{"compound": "m-hafnium(IV) oxide", "system": "Al_Hf–Sc_Hf, charge -1, spin 1/2, about C1 symmetry, nucleus: Sc with 7 O at 2.04 to 2.76 Å, part of the defect, 2.76 Å from the atom with the most spin", "method": "DD-PBE0 on HSE06 geometries", "remark": "not checked against measurements; this charge is never the stable one", "nuclear quadrupole coupling constant of ⁴⁵Sc [MHz]": -33.3}